DFT results

| compound | symmetry | method | result |
|---|---|---|---|
| TiCl2 | P-3m1 | LDA | density of states N(E) averaged over approximately EF ± 0.2 eV 0.626 states/eV per atom; average electron speed at the Fermi level 2.843 10⁵ m/s; maximum site-projected spin moment 0.000 Bohr magnetons |
| SnSi2 | P6/mmm | SCAN | density of states N(E) averaged over approximately EF ± 0.2 eV 0.538 states/eV per atom; average electron speed at the Fermi level 11.44 10⁵ m/s |